CoAl (space group Pm-3m, No. 221), sheared along [001] on (110) with all other stress components relaxed to a constant 2 GPa hydrostatic tension, stress and strain in excess of their hydrostatic values
functional: r2SCAN
remark: run without spin, though a magnetic state lies lower at the highest stress
true shear stress at a shear strain of 1.4%: 2.24 GPa
true shear stress at a shear strain of 3.5%: 5.55 GPa
true shear stress at a shear strain of 7%: 10.8 GPa
true shear stress at a shear strain of 10.5%: 15.3 GPa
true shear stress at a shear strain of 14%: 19.1 GPa
true shear stress at a shear strain of 17.5%: 21.9 GPa

Pd2Si (space group P-62m, No. 189), Fe2P prototype, fully relaxed shear in the (01-10)[0001] slip system
functional: PBEsol
true shear stress at a shear strain of 1.4%: 1.53 GPa
true shear stress at a shear strain of 3.5%: 3.78 GPa
true shear stress at a shear strain of 7%: 7.35 GPa

IrAl3 (space group P63/mmc), Na3As-type structure, in shear on (01-10) along [2-1-10], other stresses relaxed
functional: r2SCAN
true shear stress at a shear strain of 1.4%: 0.53 GPa
true shear stress at a shear strain of 3.5%: 1.57 GPa
true shear stress at a shear strain of 7%: 3.64 GPa
true shear stress at a shear strain of 10.5%: 5.36 GPa
true shear stress at a shear strain of 14%: 7.47 GPa
true shear stress at a shear strain of 17.5%: 9.50 GPa

Fe (space group Im-3m), in shear on (123) along [11-1], other stresses relaxed
functional: PBEsol
remark: functionals differ widely for this metal
true shear stress at a shear strain of 19.5%: 11.7 GPa
true shear stress at a shear strain of 21%: 11.6 GPa
true shear stress at a shear strain of 21.9%: 11.5 GPa
true shear stress at a shear strain of 22.8%: 11.1 GPa
true shear stress at a shear strain of 24.5%: 9.67 GPa

CdS (space group F-43m, No. 216), pure shear stress on the (111) plane in the [1-10] direction
functional: PBEsol
true shear stress at a shear strain of 1.4%: 0.17 GPa
true shear stress at a shear strain of 3.5%: 0.43 GPa
true shear stress at a shear strain of 7%: 0.84 GPa
true shear stress at a shear strain of 10.5%: 1.21 GPa
true shear stress at a shear strain of 14%: 1.54 GPa
true shear stress at a shear strain of 17.5%: 1.82 GPa

Ru (space group P6_3/mmc, No. 194), pure shear stress on the (11-20) plane in the [0001] direction
functional: PBEsol
remark: past the first instability in r2SCAN
true shear stress at a shear strain of 14%: 21.5 GPa
true shear stress at a shear strain of 17.5%: 22.5 GPa
true shear stress at a shear strain of 19.2%: 21.9 GPa
true shear stress at a shear strain of 21%: 20.4 GPa

GaP (space group F-43m, No. 216), pure shear stress on the (111) plane in the [1-10] direction
functional: RPBE
true shear stress at a shear strain of 21%: 7.15 GPa
true shear stress at a shear strain of 24.5%: 7.76 GPa
true shear stress at a shear strain of 28%: 8.10 GPa
true shear stress at a shear strain of 31.5%: 8.13 GPa
true shear stress at a shear strain of 35%: 7.97 GPa

NiGe (space group Pnma, No. 62), MnP-type phase, lattice parameters b < a < c, shear deformation in the (010)[100] system with relaxation of the other stresses
functional: RPBE
true shear stress at a shear strain of 1.4%: 1.35 GPa
true shear stress at a shear strain of 3.5%: 3.33 GPa
true shear stress at a shear strain of 7%: 6.38 GPa
true shear stress at a shear strain of 10.5%: 8.89 GPa
true shear stress at a shear strain of 14%: 10.7 GPa
true shear stress at a shear strain of 15.8%: 11.2 GPa